rev-vdW-DF2 predicts that an ordered monolayer of the carboxylic acid C9H18O2 (R-COOH → RCOO* + H*, R = octyl, H* on a surface anion) on clean α-Al2O3(0001) surface (3.41 molecules per nm², 2 per cell) (remark: this kind of calculation missed its lab check) has a monolayer thickness (from the uncoated surface's top atom to the molecules', not counting H) of 9.0 Å.
rev-vdW-DF2 gives an ordered monolayer of the carboxylic acid C13H26O2 (R-COOH → RCOO* + ½ H2, R = dodecyl) on adsorbate-free Co(0001) surface (5.44 molecules per nm², 2 per cell) (remark: this kind of calculation missed its lab check) a monolayer thickness (from the uncoated surface's top atom to the molecules', not counting H) of 16.7 Å.
rev-vdW-DF2 predicts that an ordered monolayer of the thiol C6H5F9S (R-SH → RS* + ½ H2, R = 1H,1H,2H,2H-perfluorohexyl) on adsorbate-free Mo(110) surface (3.58 molecules per nm², 1 per cell) (remark: this kind of calculation missed its lab check) has a monolayer thickness (from the uncoated surface's top atom to the molecules', not counting H) of 10.0 Å.
rev-vdW-DF2 predicts that an ordered monolayer of the carboxylic acid C11H5F17O2 (R-COOH → RCOO* + H*, R = 1H,1H,2H,2H-perfluorodecyl, H* on a surface anion) on bare monoclinic WO3(001) (1.84 molecules per nm², 1 per cell) (remark: this kind of calculation missed its lab check; protons moved, so the layer isn't quite the equation's product) has a monolayer thickness (from the uncoated surface's top atom to the molecules', not counting H) of 7.6 Å.
rev-vdW-DF2 predicts that an ordered monolayer of the phosphonic acid C4H11O3P (R-PO(OH)2 → RPO3H* + ½ H2, R = butyl) on adsorbate-free Cu(100) surface (5.26 molecules per nm², 2 per cell) (remark: this kind of calculation missed its lab check; a proton has passed between the heads, so the equation gives their average form) has a monolayer thickness (from the uncoated surface's top atom to the molecules', not counting H) of 8.1 Å.
rev-vdW-DF2 gives an ordered monolayer of the phosphonic acid C4H11O3P (R-PO(OH)2 → RPO3H* + ½ H2, R = butyl) on adsorbate-free W(110) surface (4.04 molecules per nm², 2 per cell) (remark: this kind of calculation missed its lab check) a monolayer thickness (from the uncoated surface's top atom to the molecules', not counting H) of 7.0 Å.
rev-vdW-DF2 gives an ordered monolayer of the carboxylic acid C5H10O2 (R-COOH → RCOO* + ½ H2, R = butyl) on bare Ru(0001) (3.97 molecules per nm², 1 per cell) (remark: this kind of calculation missed its lab check) a monolayer thickness (from the uncoated surface's top atom to the molecules', not counting H) of 6.3 Å.
rev-vdW-DF2 predicts that an ordered monolayer of the thiol C12H26S (R-SH → RS* + H*, R = dodecyl, H* on a surface anion) on pristine (001) facet of monoclinic-phase HfO2 (2.53 molecules per nm², 2 per cell) (remark: this kind of calculation missed its lab check; includes a rearrangement of the surface) has a monolayer thickness (from the uncoated surface's top atom to the molecules', not counting H) of 8.4 Å.
rev-vdW-DF2 gives an ordered monolayer of the aminosilane C6H17NSi (O-H* + R-SiMe2(NMe2) → O-SiMe2R* + HNMe2, R = ethyl) on α-quartz SiO2(0001) with 9.7 geminal silanols per nm² (1.95 molecules per nm², 2 per cell) (remark: this kind of calculation missed its lab check) a monolayer thickness (from the uncoated surface's top atom to the molecules', not counting H) of 2.8 Å.
rev-vdW-DF2 predicts that an ordered monolayer of the thiol C7H8S (R-SH → RS* + H*, R = benzyl, H* on a surface anion) on clean Cu2O(111) surface (3.23 molecules per nm², 1 per cell) (remark: this kind of calculation missed its lab check; a non-stoichiometric surface may be more stable; includes a rearrangement of the surface) has a monolayer thickness (from the uncoated surface's top atom to the molecules', not counting H) of 5.1 Å.
rev-vdW-DF2 predicts that an ordered monolayer of the thiol C4H10S (R-SH → RS* + ½ H2, R = butyl) on clean TiN(100) surface (3.74 molecules per nm², 1 per cell) (remark: this kind of calculation missed its lab check) has a monolayer thickness (from the uncoated surface's top atom to the molecules', not counting H) of 5.2 Å.
rev-vdW-DF2 gives an ordered monolayer of the thiol C2H6S (R-SH → RS* + H*, R = ethyl, H* on a surface anion) on clean (101) facet of anatase-phase TiO2 (3.45 molecules per nm², 2 per cell) (remark: this kind of calculation missed its lab check; protons moved, so the layer isn't quite the equation's product) a monolayer thickness (from the uncoated surface's top atom to the molecules', not counting H) of 3.2 Å.